Calculated properties

| Formula | Space group | System | Method | Remark | Result | measured |
|---|---|---|---|---|---|---|
| non-crystalline HfO2 with 6.7 surface OH groups per square nanometer | - | reaction O-[C3H9Si]* + Hf(NMe2)4 → O-Hf(NMe2)3* + [C3H9Si]NMe2 (Hf(NMe2)4 = tetrakis(dimethylamido)hafnium) at a full inhibitor layer of (dimethylamino)trimethylsilane (bound by SiMe3(NMe2) + H* → SiC3H9* + C2H7N; 2.5 per nm²), at a gas pressure of 10 Pa, in a 1.19 nm² simulation cell | transition-state theory on rev-vdW-DF2//r2SCAN+rVV10 | not checked against measurements; an unconfirmed saddle; one patch of a glass that a learned potential made; other bonds change too; with estimated vibrations | log10(r_net / s⁻¹) per site at 150 °C, competing reactions neglected -19.7; log10(r_net / s⁻¹) per site at 250 °C, competing reactions neglected -17.0; log10(r_net / s⁻¹) per site at 350 °C, competing reactions neglected -15.1 | - |
| one added water molecule (whole or as two hydroxyls) in amorphous In-Ga-Zn oxide (In:Ga:Zn = 2:3:1) | - | charge 0, as two hydroxyls, with O bonded to Zn at 2.03 Å, In at 2.17 Å, In at 2.49 Å, and O bonded to Zn at 2.00 Å, In at 2.18 Å, In at 2.29 Å | r²SCAN | a learned potential made the glass | maximum harmonic wavenumber ν̃_max of the defect atoms, host held fixed 3366 cm⁻¹; ⟨q_Bader⟩ of those O atoms -1.26 e | - |
| the reaction CHCHC* → CHCC* + H* on Si-terminated C49-TiSi2(021) (axes a < c < b) | - | - | optB88-vdW//rev-vdW-DF2 | the same calculation in rev-vdW-DF2 missed its lab check; a much lower path may exist | ETS − EIS, with the adsorbed reactant as initial state 1.59 eV | - |
| clean Si(111)-2×2 with adatoms | - | reaction NH3(g) → NH2* + H* (dissociative adsorption; NH2 goes to the Si adatom and H to the Si rest atom) at an adatom and the nearest rest atom (bare Si and bare Si), 1.54 nm² supercell | HSE06-D3(BJ)//r2SCAN+rVV10 | r2SCAN+rVV10 missed its lab check on barriers; a spin crossing wasn't calculated | energy of the activated complex with the isolated reactants taken as zero -0.32 eV; barrier ΔE‡ to the back reaction 1.84 eV | - |
| InGaZnO4 quenched into the amorphous state at 270 K ps⁻¹ | - | O atom (bonded to 1 In and 2 Zn; 3.81 Å from the defect) at interstitial H (charge -1; as a hydroxyl; nearest metals Zn at 2.4 Å, Ga at 2.4 Å, Ga at 2.5 Å, In at 2.7 Å and Zn at 2.7 Å) | HSE06 on r2SCAN geometries | such values missed their lab check; a learned potential made the glass; the structure isn't a minimum in HSE06; it may ionize in a larger cell; metals trap two of the electrons, and in HSE06 such forms are almost never as stable as charge +1; the sign means little, as η is near 1 | C_Q(¹⁷O) -4.65 MHz | - |
| gas-phase reaction Cu(hfac)(SMe2) → Cu(hfac) + Me2S | - | hfac: hexafluoroacetylacetonato | PBE0-D3(BJ) | this method missed its lab check | BDE_298 148.4 kJ/mol; ΔrS(298 K, 1 bar) 151 J/(mol K) | - |
| SiO2 film on the Si(110) substrate | - | O atom (bonded to 2 Si at 1.61 Å with an angle of 152°; 2.2 Å from the defect's centre; 2.2 Å into the amorphous SiO2 from the interface) at an O vacancy (charge 0; 0.2 Å into the amorphous SiO2 from the interface) in a stack | HSE06 ΔSCF | atoms' shifts narrowly missed their lab check; one small model of the interface | ΔEB(O 1s) referenced to the average line position inside the a-SiO2 layer without the defect -0.35 eV | - |
| gas-phase electron-impact dissociative ionization RhF(CO)3 + e⁻ → F⁺ + Rh(CO)3 + 2e⁻ | - | - | r2SCAN-D4//ωB97X-D3(BJ) | not checked against measurements | thermodynamic threshold energy at 0 K 21.84 eV | - |
| amorphous In-Zn-O with In:Zn = 1:3 | - | O atom (neighbours Zn at 1.89 Å (which has 4 O), Zn at 2.07 Å (5 O), In at 2.10 Å (6 O), In at 2.42 Å (6 O); 2.61 Å from the defect) at interstitial H (charge -1; as H on metal; nearest metals Zn at 1.6 Å, Zn at 1.9 Å, In at 2.9 Å, Zn at 3.0 Å and Zn at 3.0 Å) | LAK ΔSCF on r2SCAN geometries | not checked against measurements; a learned potential made the glass; usually not the lowest form at this charge; without the cell's charged background, about 0.2 eV higher per unit of positive charge | EB(O 1s) − ⟨EB(O 1s, defect-free film)⟩ -0.75 eV | - |
| aluminium arsenide | - | P-for-Al substitution (PAl), 1E20 defects/cc, defect charge +2, free-carrier scattering off | HSE06 (partly with r2SCAN force constants) + T-matrix and Boltzmann transport | the same calculation in r2SCAN missed its lab check on dopants that give free carriers; the defect's scattering is probably a little low | average inverse phonon lifetime due to defects at 0.5 THz 0.0030 ns⁻¹; average inverse phonon lifetime due to defects at 1 THz 0.074 ns⁻¹; average inverse phonon lifetime due to defects at 1.5 THz 0.53 ns⁻¹; average inverse phonon lifetime due to defects at 2 THz 3.9 ns⁻¹; average inverse phonon lifetime due to defects at 3 THz 47 ns⁻¹; average inverse phonon lifetime due to defects at 4 THz 29 ns⁻¹ | - |
| the reaction AlH(N(CH3)2)* → Al(N(CH3)2)* + H* on Al-terminated γ-TiAl(110) | - | - | harmonic transition-state theory on optB88-vdW//rev-vdW-DF2 | the same calculation in rev-vdW-DF2 missed its lab check on barriers; no saddle, as the path falls straight to the products | lg(k_fwd/s⁻¹) at 200 °C 8.8; lg(k_fwd/s⁻¹) at 300 °C 9.3; lg(k_fwd/s⁻¹) at 400 °C 9.7; log10 of the reverse rate constant in s⁻¹ at 300 °C, per site at unit coverages 9.6 | - |
| amorphous In-Ga-Zn oxide (In:Ga:Zn = 3:1:2) | - | In atom (neighbours O at 2.04, 2.05, 2.10, 2.21 and 2.30 Å; nearest metal In at 3.06 Å; 2.0 Å from the defect) at an O vacancy (charge +2; the missing O was bonded to 4 In; nearest metals In at 2.0 Å, In at 2.3 Å, In at 2.4 Å, In at 2.4 Å and Ga at 3.3 Å) | r²SCAN | not checked against measurements; a learned potential made the glass; includes a lasting rearrangement of the glass; without the cell's charged background, about 0.2 eV higher per unit of positive charge; with the core hole its sign may differ | In 1s binding energy shift without final-state effects, relative to the In average in the defect-free film 0.40 eV; initial-state In 1s core-level shift (CLS) from the same atom's binding energy in the pristine structure 0.61 eV | - |
| adsorbed gold cluster of 6 atoms on graphene | - | lowest-energy isomer identified, without surface reaction | r2SCAN+rVV10 | this method missed its lab check | energy gain per atom on clustering of isolated adatoms (positive if clustering is favourable) 1.85 eV; energy per atom above the bulk-metal reference 1.47 eV; binding energy per atom relative to free atoms (positive = bound) 2.35 eV; E_4 + E_2 − EN (adsorbed clusters, N the total number of atoms) 2.50 eV; E_3 + E_3 − EN (adsorbed clusters, N the total number of atoms) 3.73 eV | - |
| single Mg-for-Ir substitution 0.3 Å under the mixed Al–Ir termination of IrAl(110) | - | - | rev-vdW-DF2 | this method missed its lab check on pure metals | substitution energy E_sub (Mg on the Ir site, elemental solid reference states) 0.15 eV; impurity segregation energy, E(this site) − E(same site type 4.4 Å deep) -1.70 eV | - |
| gas-phase dissociative ionization e⁻ + SiMe2(NCO) → SiMe2 + NCO⁺ + 2 e⁻ | - | - | r2SCAN-D4//ωB97X-D3(BJ) | not checked against measurements | thermodynamic threshold energy at 0 K 16.03 eV | - |
| CaCu5-type SrCu5 | No. 191 | Fuchs–Sondheimer p = 0, no grain-boundary scattering, averaged over orientations | r2SCAN + SOC + a Boltzmann size-effect model | not checked against measurements; its bulk resistivity comes from a calculation that missed its lab check | electrical resistivity as a 5 nm thin film at 295 K 24.0 uOhm cm; electrical resistivity as a 10 nm thin film at 295 K 17.9 uOhm cm; electrical resistivity as a 20 nm thin film at 295 K 14.6 uOhm cm; electrical resistivity as a 50 nm thin film at 295 K 12.6 uOhm cm | - |
| amorphous In-Ga-O with In:Ga = 1:1 | - | In atom (bonded to 5 O; 2.94 Å from the defect) at interstitial H (charge -1; as a hydroxyl; nearest metals Ga at 2.4 Å, Ga at 2.4 Å, Ga at 2.6 Å, In at 2.9 Å and In at 3.1 Å) | HSE06 on r2SCAN geometries | such values missed their lab check, which had only other elements; a learned potential made the glass; it may ionize in a larger cell; metals trap two of the electrons, and in HSE06 such forms are almost never as stable as charge +1; includes a lasting rearrangement of the glass | ¹¹⁵In nuclear quadrupole coupling constant (C_Q) -367 MHz | - |
| palladium(IV) fluoride | No. 43 | - | r2SCAN+rVV10//rev-vdW-DF2 | not checked against measurements; counts from a falsely ferromagnetic state of an element | harmonic formation enthalpy at 298 K relative to solid Pd and gaseous F2 at 1 bar -1.375 eV/atom | - |
| In-doped wurtzite AlN with In on 33.3% of cation sites | - | (0001) film, -2% biaxial strain, one Al32In16N48 SQS, single-domain | GGA-PBEsol | not checked against measurements | e33 0.99 C/m2; e31 -0.73 C/m2; e15 -0.52 C/m2; e31,f piezoelectric coefficient of a substrate-clamped film -1.02 C/m2 | - |
| the gas-phase dissociation GaMe(PH3)⁻ → Ga(PH3)⁻ + CH3 | - | - | ωB97M-V//ωB97X-D3(BJ) | not checked against measurements; a structure keeps a stray imaginary mode; more diffuse functions might bind the anion more; the ion is at best metastable | dissociation energy D_0 2.25 eV | - |
| short-circuited Al(111)/wurtzite Al0.67Sc0.33N(0001)/Al(111) capacitor | - | 8 cation planes thick, ordered alloy with zigzag chains of the rarer cation, fcc Al strained to fit the film, abrupt single-domain model, with 1/3 H added for each outermost cation at its top interface, polarized away from the top interface | r2SCAN+rVV10 | not checked against measurements | mean bulk cation–anion polar displacement along the out-of-plane direction 0.50 Å | - |
| single iron adatom on a suspended pristine graphene membrane | - | - | r2SCAN+rVV10 | not checked against measurements; assumes that the spin changes freely | out-of-plane migration barrier through the layer from the landing site 7.34 eV | - |
| amorphous In-Zn oxide (In:Zn = 1:1) | - | O atom (bonded to 3 In and 1 Zn; 3.15 Å from the defect) at interstitial H (charge +1; as a hydroxyl; nearest metals Zn at 2.5 Å, In at 2.6 Å, In at 2.6 Å, Zn at 2.6 Å and Zn at 2.9 Å) | r²SCAN | such values missed their lab check; a learned potential made the glass; includes a lasting rearrangement of the glass | C_Q(¹⁷O) -2.14 MHz; ηQ 0.32 | - |
| zirconium trialuminide | No. 139 | (001)-oriented surface, outer planes as cut: Al2/Al/Zr/Al2 at depths of 0.0/2.2/2.3/4.3 Å, axes: 4.0 × 4.0 × 17.3 Å | RPBE//rev-vdW-DF2 | not checked against measurements | workfunction 4.11 eV | ZrAl3 (phase not stated): work function = 3.31 eV (1400 K, approximate) |
| Al7BN8 | Cm | H on N's site, an ordered alloy, on the 2a site with 1 B + 3 Al neighbours at a mean 1.83 Å | DD-RSH-CAM | a charge may not be stable; the carriers may be the host's own | ZPL position for hole capture by a center of charge -1 5.20 eV; relaxation energy for hole capture in charge state -1 0.81 eV; average vibrational quantum for hole capture by a center of charge -1 86 meV; Huang–Rhys factor (lower bound) for hole capture in the -1 charge state 9.3; classical barrier ΔEb for non-radiative hole capture in the -1 charge state 5.98 eV; Eem (radiative h⁺ capture, initial charge -1) 4.39 eV | - |
| reaction Ru(CH2CHCHCH2)(PhEt)* → Ru(PhEt)* + CH2CHCHCH2* on Ru(0001) precovered with 0.6 PhEt per nm² | - | 1.59 nm² cell, PhEt: ethylbenzene | harmonic transition-state theory on RPBE//rev-vdW-DF2 | DFT didn't follow the whole path; may be too fast, as any rise to the separated fragments isn't counted; the reactant is unbound in this method, so this means little | lg(k_fwd/s⁻¹) at 200 °C 11.5; lg(k_fwd/s⁻¹) at 300 °C 11.9; lg(k_fwd/s⁻¹) at 400 °C 12.2 | - |
| interstitial oxygen in amorphous gallium zinc oxide (Ga:Zn = 1:5) | - | site where the 0 charge state forms a peroxide anion, each O coordinated to two Zn, at 2.03 and 2.04 Å for one O and 1.90 and 2.16 Å for the other | HSE06 (relaxed in HSE06) | a learned potential made the glass; not checked against measurements, and a related check on crystals missed; one site in one model | defect correlation energy U_eff -0.13 eV | - |
| Al-doped m-HfO2 (P21/c, 6.25% cation substitution, charge-compensating vacancies at 1.56% of O sites, dopants sequentially filling neighboring cation planes normal to the polar-phase b axis) | - | fully relaxed Hf30Al2O63 supercell | HSE06 on r2SCAN+rVV10 geometries | not checked against measurements | highest occupied state relative to that of the ferroelectric Pca2_1 phase (anion alignment) 0.09 eV; E_CBM − E_CBM(polar Pca21 phase), aligned at the anions 0.06 eV | - |
| gas-phase reaction Al(CH3)2Cl → Al(CH2)Cl + CH4 | - | - | r2SCAN+rVV10//PBE0-D3(BJ) | not checked against measurements | reaction enthalpy at 298 K 291.1 kJ/mol | - |
| attack of aqueous F⁻, accompanied by NH4⁺, on SiO2 (modeled by the SiF3-OSiH3 cluster) with rupture of the Si–O bond | - | 3 additional explicit water molecules, 1 M preassociated etchant, associative pathway | PBE0-D3(BJ)/SMD//B3LYP-D4 | this method missed its lab check | maximum Gibbs energy rise from the reactants or any minimum to a later transition state at 25 °C 34.9 kJ/mol; log10(k_Eyring/s⁻¹) per bond at 25 °C with 1 mol/L pre-associated etchant 6.7 | - |
| wurtzite-structure AlN containing 16.7 at.% zinc and 16.7 at.% silicon relative to total cations | - | (0001) film, -3% biaxial strain, one Al32Zn8Si8N48 SQS, single-domain | LDA | not checked against measurements | second-order elastic constant C11 432 GPa; second-order elastic constant C12 185 GPa; second-order elastic constant C13 122 GPa; second-order elastic constant C33 465 GPa; second-order elastic constant C44 94 GPa | - |
| non-crystalline Al2O3 with 7.2 surface OH groups per square nanometer | - | reaction OH* + EtOH → OEt* + H2O (EtOH = ethanol), 1.11 nm² supercell | rev-vdW-DF2//r2SCAN+rVV10 | not checked against measurements; one patch of a glass that a learned potential made; the slab has a lower form | reaction energy from the separated reactants to the adsorbed products -0.46 eV; overall energy change of reaction from isolated reactants to isolated products -0.05 eV; desorption energy E_des of the gas-phase product 0.41 eV | - |